First-principles data

Q: What does DD-PBE0 on HSE06 geometries give for Ca on Hf's site next to interstitial Li in monoclinic HfO2 [P21/c] (charge 0, spin 1/2, about C1 symmetry, nucleus: Hf with 7 O at 2.05 to 2.20 Å, 3.52 Å from the atom with the most spin) (remark: this charge is never the stable one; the isotropic part lacks core polarization)?
A: The A_iso(¹⁷⁷Hf) is -8.83 MHz and the dipolar ¹⁷⁷Hf hyperfine coupling constant T (A∥ = a_iso + 2T) is 0.45 MHz.

Q: What does harmonic transition-state theory on r2SCAN+rVV10//rev-vdW-DF2 give for the reaction Ru(Me-amd)2(CO)2* → Ru(CH3NC(CH3)NCH2)(Me-amd)(CO)2* + H* on Ru(0001) precovered with 23.9 B per nm² (1.59 nm² cell, Me-amd: N,N'-dimethylacetamidinate) (remark: the same calculation in rev-vdW-DF2 missed its lab check on clean surfaces' barriers; the saddle has no imaginary mode on a rigid slab; the surface itself rearranges; the search may have missed a lower arrangement of the layer; may be too fast, as any rise to the separated fragments isn't counted)?
A: The log10 of the fraction of gas-phase collisions with the surface that lead to reaction at 300 °C is 0.0.

Q: What does r2SCAN meta-GGA give for an As-for-O substitution in zincite (ZnO) (M_tot = 1 μ_B at q = +2, M_tot = 2 μ_B at q = +1, metastable state at q = +2) (remark: one charge is never the lowest (negative U); one charge would lose its carrier to a band; from an extrapolated curve; such values missed their lab check)?
A: The ΔE_rel at q = +2, initial geometry q = +1 is 0.36 eV and the Huang–Rhys factor for lattice relaxation after the charge-state change +1 → +2, evaluated in charge state +2 is 12.

Q: What does ωB97M-V//ωB97X-D3(BJ) give for the gas-phase dissociative electron attachment e⁻ + IrCp(CO)(NCMe) → Ir(CO)(NCMe)⁻ (rearranged) + Cp (NCMe: acetonitrile) (remark: not checked against measurements)?
A: The thermodynamic threshold energy at 0 K is 1.83 eV.

Task: estimate the r2SCAN+rVV10 result for a two-dimensional HfOCl₂ monolayer with the NbOI₂-type lattice (paraelectric reference structure, lattice constants of the ferroelectric phase) (remark: not checked against measurements; it has no polar well).
Answer: relative energy (polar phase set to zero) 0.0 meV per 8-atom cell

Q: What does HSE06-D3(BJ)//r2SCAN+rVV10 with a CCSD(T) cluster correction give for the reaction O-SiHCl(OH)* + H2O → O-SiH(OH)2* + HCl (co-reactant's ligand exchange; following O-H* + SiHCl3 → O-SiHCl2* + HCl and then O-SiHCl2* + H2O → O-SiHCl(OH)* + HCl; the grafted Si is bonded to one O of the surface) on OH-terminated α-cristobalite SiO₂(101) with 4.9 OH nm⁻² as single silanols (slab area 1.63 nm² per cell) (remark: not checked against measurements)?
A: The E_ads before reaction (negative = bound) is -0.75 eV, the E_rxn (non-interacting reactants to non-interacting products) is -0.06 eV, the pre-desorption reaction energy E_rxn (vs. separated reactants) is -0.44 eV and the desorption energy E_des of the gaseous product is 0.39 eV.

Q: What does r2SCAN-D4//ωB97X-D3(BJ) give for the gas-phase dissociative electron attachment e⁻ + Mn(OH)(hfac) → Mn(hfac) + OH⁻ (hfac: hexafluoroacetylacetonato) (remark: not checked against measurements)?
A: The thermodynamic threshold energy at 0 K is 2.59 eV.

Task: estimate the LAK with a full core hole on r2SCAN geometries result for an O atom (neighbours Zn at 1.92 Å (which has 4 O), Zn at 2.13 Å (5 O), In at 2.19 Å (6 O), In at 2.24 Å (5 O)) in indium zinc oxide (amorphous, 1 In per 2 Zn) (quenched structure 4, no defects, broadening of 1 eV, energy axis shifted so the ZnO peak matches experiment) (remark: not checked against measurements; a learned potential made the glass).
Answer: O K-edge absorption intensity at the top of peak 1 of 4 (as a cross section) 0.99 Mb, oxygen K-edge photoabsorption cross section at peak 2 of 4 0.55 Mb, σ_peak (O K-edge XAS, peak 3 of 4) 0.62 Mb and cross section at the 4th of 4 maxima in the O K-edge XANES 0.40 Mb

Q: What does r2SCAN with semicore states give for an O atom (bonded to 1 In and 3 Ga at 1.84 to 2.50 Å) in amorphous In-Ga-Zn oxide (In:Ga:Zn = 1:4:1) (defect-free, quenched sample 5) (remark: such values missed their lab check; a learned potential made the glass)?
A: The ¹⁷O quadrupole coupling constant (C_Q) is 2.87 MHz.

Task: estimate the RPBE on rescaled r2SCAN geometries result for a free-standing 1.28 nm thick (0001) film of WC [P-6m2] (9 atomic layers, both faces W-terminated, with 6.8 N atoms/nm² adsorbed in an ordered layer on the top face) (remark: not checked against measurements).
Answer: surface binding energy per adsorbed N atom with respect to ½ N₂ (negative if favourable, not ZPE-corrected) -1.43 eV

Task: estimate the r2SCAN+rVV10 result for a free-standing (101) film of 6 cation layers cut from rutile (P42/mnm) TiO2 (2×1 cell, with 1 × (3 O replaced by 2 N) on each face per 50 Å² cell) (remark: not checked against measurements).
Answer: layer-resolved ECoN averaged over both slab faces, cation layer 1 from the surface 4.4, layer-resolved ECoN averaged over both slab faces, cation layer 2 from the surface 5.2 and layer-resolved ECoN averaged over both slab faces, cation layer 3 from the surface 5.7

Task: estimate the LAK on r2SCAN geometries result for Tl-doped Si₃Ge (P-4m2, 6.25% of Ge sites substituted, 7.5×10²⁰ cm⁻³) (atomically ordered alloy, neutral dopants on a regular lattice, r2SCAN cell of the dopant-free crystal, SOC off) (remark: not checked against measurements).
Answer: retained spectral weight (unfolded band, Fermi surface) 67 %, projection of the band onto Tl atoms at the Fermi surface 11 % and projected weight of the undoped band on the atom to be replaced, at the Fermi surface 2.1 %

Q: What does HSE06 on r2SCAN geometries give for 3C-SiC (space group F-43m) doped with 1.5×10²¹ cm⁻³ Zn occupying 3.12% of the C sites (periodically repeated neutral dopants, lattice constants fixed at the undoped r2SCAN values, no SOC) (remark: not checked against measurements)?
A: The doping-induced shift of the lowest level of the split conduction band edge (minority spin) is -0.039 eV, the spectral wt. (lowest CB-edge sublevel, minority spin) is 30 %, the ΔE_CBM (doped − undoped, 2nd-lowest sublevel, minority spin) is 0.175 eV and the share of the conduction-band-edge spectral weight in its second-lowest split component (minority spin) is 65 %.

Task: estimate the HSE06 hybrid DFT result for a P-for-Si substitution neighboring a F-for-O substitution in N2 O1 Si2 [Cmc2₁] (charge +1, spin 1/2, about C1 symmetry, nucleus: F with 1 Si at 1.60 Å, part of the defect, 2.86 Å from the atom with the most spin) (remark: in a test radical the isotropic part was over 25% off the all-electron value).
Answer: Fermi contact hyperfine constant for ¹⁹F 3.38 MHz and anisotropic ¹⁹F hyperfine constant b (A∥ = a + 2b) 1.15 MHz

Q: What does harmonic transition-state theory on RPBE//rev-vdW-DF2 give for the reaction Sc(N(CH3)2)3* → Sc(CH3NCH2)(N(CH3)2)2* + H* on Al/Sc-terminated Al3Sc(111) precovered with 3.4 CH3CH(CH2)CH3 per nm² (cell cross-section 2.03 nm^2) (remark: may be too fast, as any rise to the separated fragments isn't counted; the reactant is unbound in this method, so this means little)?
A: The log10 of the forward rate coefficient in s⁻¹ at 200 °C is -36.5, the log10 of the forward rate coefficient in s⁻¹ at 300 °C is -28.5 and the log10 of the forward rate coefficient in s⁻¹ at 400 °C is -22.8.

Q: What does HSE06 + transition-state theory with r2SCAN prefactors give for H_i defect in amorphous In-Ga-Zn oxide, cation ratio In:Ga:Zn = 5:1:6 (independent structural model 6 with 162 atoms) (remark: a learned potential made the glass; the activation energy is too high, to judge by measurements)?
A: The E_a(D) of the defect (q = +1, 100–400 °C) is 0.85 eV and the lg(D_0 / cm² s⁻¹), charge state +1, Arrhenius fit over 100–400 °C is -2.2.

Q: What does DFT (PBEsol) give for Mo at an interstitial site in c-BN (neutral charge state) (remark: from a small supercell, whose images affect the defect strongly)?
A: The Mo self-force constant along the softest principal axis is 66.0 eV/Å², the intermediate principal value of the onsite force-constant tensor Φ_ii of the molybdenum atom is 69.9 eV/Å² and the on-site spring constant k_max of molybdenum in the direction of greatest stiffness is 76.7 eV/Å².

Task: estimate the PBE0-D3(BJ)//ωB97X-D3(BJ) result for an intermediate of the gas-phase ligand exchange ScCp2Cl + AlH3 → ScHCpCl + AlH2Cp (in the singlet state, with the new bonds and those yet to be cleaved) (remark: not checked against measurements).
Answer: ΔH_298 with respect to the isolated reactants -84.1 kJ/mol

Q: What does HSE06 hybrid DFT give for a regular O atom (as a self-trapping site) near the interface of amorphous HfO2 on amorphous SiO2 (1.1 Å from interface 1 in a-HfO₂, coordinated by 2 Hf) (remark: one site in one model; this method missed its lab check)?
A: The isotropic part of the 17O hyperfine tensor at the atom with the largest spin, charge state +1 is -41.4 MHz.

Task: estimate the ωB97M-V/SMD//B3LYP-D4 with no outer waters result for the dication [Ti(C₂H₅NO₂)(OH)(H₂O)₄]²⁺ in water (octahedral, doublet, ligand bound by 1 carboxyl O, protonated at amine N; ligand, in any protonation state: glycinate).
Answer: E(HOMO) -8.576 eV, LUMO level (possibly a diffuse orbital) 0.391 eV, implicit solvation energy -901.5 kJ/mol and dipole moment relative to the centre of mass 16.37 D

Q: What does HSE06 hybrid DFT give for a Mo-for-In substitution neighboring an Al-for-In substitution in cubic In₂O₃ (charge +1, spin 1, on the In site with 6 O at a mean 2.18 Å and the In site with 6 O at a mean 2.19 Å, about C1 symmetry, nucleus: Al with 6 O at 1.94 to 2.15 Å, part of the defect, 3.3 Å from the atom with the most spin) (remark: the isotropic part lacks core polarization)?
A: The principal ²⁷Al hyperfine coupling of smallest magnitude is 10.9 MHz, the aluminum-27 A-tensor principal value ranked second by magnitude is 11.0 MHz and the largest-magnitude principal component of A(²⁷Al) is 13.4 MHz.

Q: What does HSE06 on r2SCAN geometries give for a Ga atom (bonded to 5 O; 2.87 Å from the defect) at interstitial H (charge -1; as H on metal; nearest metals Ga at 1.7 Å, Ga at 1.8 Å, Ga at 2.6 Å, Ga at 2.9 Å and Ga at 3.2 Å) in amorphous Ga2O3 (remark: such values missed their lab check; a learned potential made the glass; usually not the lowest form at this charge)?
A: The quadrupole interaction constant C_Q of the ⁷¹Ga nucleus is 8.1 MHz.

Q: What does r2SCAN-D4//ωB97X-D3(BJ) give for the gas-phase ion-pair formation e⁻ + FeCp(SiH3)(CO) → Fe(SiH3)(CO)⁺ (rearranged) + Cp⁻ + e⁻ (remark: not checked against measurements; a ground state's spin is unsure)?
A: The thermodynamic threshold energy at 0 K is 9.47 eV.

Q: What does CCSD(T)//ωB97X-D3(BJ) give for gaseous CuCl(NMe3) (name: chloro(trimethylamine)copper) (remark: not checked against measurements; the ion is at best metastable)?
A: The anion VDE (anion is a weakly bound complex of fragments) is 1.62 eV.

Q: What does LAK on r2SCAN geometries give for a Zn atom (bonded to 4 O; 3.49 Å from the defect) at interstitial H (charge -1; as H on metal; nearest metals Zn at 1.7 Å, Zn at 1.7 Å, Zn at 2.1 Å, Zn at 2.6 Å and In at 3.1 Å) in indium zinc oxide (amorphous, 1 In per 5 Zn) (remark: such values missed their lab check; a learned potential made the glass; usually not the lowest form at this charge)?
A: The zinc-67 quadrupolar coupling C_Q is 12.4 MHz.

Task: estimate the LAK on r2SCAN geometries result for an O atom (neighbours Ga at 1.81 Å (which has 5 O), Ga at 1.83 Å (5 O), Zn at 1.99 Å (4 O); 3.27 Å from the defect) at an O vacancy holding one H (charge -1; as H on metal; the missing O was bonded to 2 Ga and 2 Zn; nearest metals Zn at 1.6 Å, Ga at 1.8 Å, Ga at 2.1 Å, Zn at 2.2 Å and Ga at 3.2 Å) in gallium zinc oxide (amorphous, 5 Ga per 1 Zn) (remark: such values missed their lab check; a learned potential made the glass; metals trap two of the electrons).
Answer: ¹⁷O quadrupole coupling constant (C_Q) 4.36 MHz and η_Q 0.56

Task: estimate the RPBE on rescaled rev-vdW-DF2 geometries result for the boron atom adsorbed on the Si termination of NiSi₂(111) (B coverage 2.0 atoms/nm², lowest-energy site) (remark: the same calculation in rev-vdW-DF2 missed its lab check on pure metals).
Answer: E_ad of B with μ_B = E(BH₃) − (3/2) E(H₂) (gas-phase molecules, negative if exothermic) 1.07 eV

Task: estimate the r2SCAN+rVV10 result for antipolar Pbca HfO₂ with a cation-site Mg fraction of 3.12% and O-site vacancy fractions of 1.56% compensating plus 1.56% uncompensated (no applied stress, one SQS realization with cell contents Hf₃₁MgO₆₂).
Answer: average Bader charge per Mg atom 1.77 e, average Bader charge per Hf atom 2.69 e and average Bader charge per O atom -1.37 e

Task: estimate the binary-encounter-Bethe (BEB) theory on G0W0 levels//ωB97X-D3(BJ) result for gaseous Hf(OH) (name: hydroxohafnium) (remark: not checked against measurements).
Answer: electron-impact total ionization cross section (TICS) at 8 eV 1.01 Å², electron-impact total ionization cross section (TICS) at 10 eV 2.42 Å², electron-impact total ionization cross section (TICS) at 12 eV 3.52 Å², electron-impact total ionization cross section (TICS) at 15 eV 4.96 Å², electron-impact total ionization cross section (TICS) at 20 eV 6.63 Å² and electron-impact total ionization cross section (TICS) at 30 eV 8.25 Å²

Q: What does optB88-vdW//rev-vdW-DF2 give for the elementary step CH₂OH* → HCHO* + H* on the Al/Cu-terminated η2-CuAl(001) surface, with cell axes ordered b < c < a (remark: the same calculation in rev-vdW-DF2 missed its lab check)?
A: The forward activation barrier from the adsorbed reactant is 0.59 eV.

Task: estimate the r2SCAN molecular dynamics result for the recoil ejection of H from the surface of HCl-treated Si(111) (starting termination of one H per top Si, uptake of 5.2 HCl per nm²) (H coordinated to 1 Si of the surface and sitting 2.27 Å below the top atom, one run after a 4.203 eV kick straight out along the normal, lateral cell area 1.15 nm², 0 K).
Answer: strongest attractive force pulling the hydrogen atom back towards the surface 2.67 eV/Å, outward z-displacement of H at max. force 1.15 angstrom, trajectory angle to the surface normal upon detachment of the hydrogen 44 °, surface-parallel component of the H kinetic energy at escape 0.16 eV, instantaneous kinetic energy of the substrate atoms as the H breaks clear 0.14 eV and max. displacement in the slab as the H gets clear 0.53 angstrom

Task: estimate the LAK on r2SCAN geometries result for InGaZnO₄:Ta (R3m) at a doping concentration of 7.7×10²⁰ cm⁻³ (6.25% of Zn replaced) (crystalline, Ga and Zn in distinct layers, ordered neutral dopants, lattice constants fixed at pristine r2SCAN values, dopant site symmetry m, SOC neglected) (remark: not checked against measurements).
Answer: E_F − E_C 1.668 eV